| Crystal | Space group | System | Functional | N–Se nearest-neighbour bond length for charge +5 [Å] | Displacement of N from the lattice site in charge state +5 [Å] | N–Bi nearest-neighbour bond length for charge -1 [Å] | Displacement of N from the lattice site in charge state -1 [Å] |
|---|---|---|---|---|---|---|---|
| rhombohedral Bi₂Se₃ | R3̄m | N_Se, Wyckoff 6c, CN = 3 (Bi), d_avg = 2.85 Å | HSE | 1.70 | 0.80 | 2.22 | 0.74 |